First-principles data

RbAgSbCl6 in P312 / r2SCAN+rVV10 / average atomic basin volume of rubidium from Bader analysis 28.9 Å3 / average atomic basin volume of silver from Bader analysis 19.6 Å3 / average atomic basin volume of antimony from Bader analysis 15.5 Å3 / average atomic basin volume of chlorine from Bader analysis 33.7 Å3
CaCuPu2O8 in Cmmm / r2SCAN+U / average atomic basin volume of calcium from Bader analysis 11.2 Å3 / average atomic basin volume of copper from Bader analysis 9.4 Å3 / average atomic basin volume of plutonium from Bader analysis 14.3 Å3 / average atomic basin volume of oxygen from Bader analysis 13.6 Å3
SrZn2GaSi in Imm2 / DFT-r2SCAN / average atomic basin volume of strontium from Bader analysis 18.4 Å3 / average atomic basin volume of zinc from Bader analysis 18.0 Å3 / average atomic basin volume of gallium from Bader analysis 19.4 Å3 / average atomic basin volume of silicon from Bader analysis 23.7 Å3
Mg2CoBr6 in P-31m / r2SCAN+U+rVV10 / average atomic basin volume of magnesium from Bader analysis 5.8 Å3 / average atomic basin volume of cobalt from Bader analysis 11.6 Å3 / average atomic basin volume of bromine from Bader analysis 35.0 Å3
LaRh6Ge4 in P-6m2 / DFT-r2SCAN / average atomic basin volume of lanthanum from Bader analysis 19.7 Å3 / average atomic basin volume of rhodium from Bader analysis 16.7 Å3 / average atomic basin volume of germanium from Bader analysis 13.4 Å3
CaLaPdAg in F-43m / DFT-r2SCAN / average atomic basin volume of calcium from Bader analysis 14.5 Å3 / average atomic basin volume of lanthanum from Bader analysis 23.5 Å3 / average atomic basin volume of palladium from Bader analysis 31.4 Å3 / average atomic basin volume of silver from Bader analysis 29.4 Å3
Cu3Rh3Se8 in R-3m / DFT-r2SCAN / average atomic basin volume of copper from Bader analysis 14.0 Å3 / average atomic basin volume of rhodium from Bader analysis 15.2 Å3 / average atomic basin volume of selenium from Bader analysis 23.2 Å3
Y4Zn2In5 in P2/m / DFT-r2SCAN / average atomic basin volume of yttrium from Bader analysis 17.5 Å3 / average atomic basin volume of zinc from Bader analysis 22.7 Å3 / average atomic basin volume of indium from Bader analysis 30.9 Å3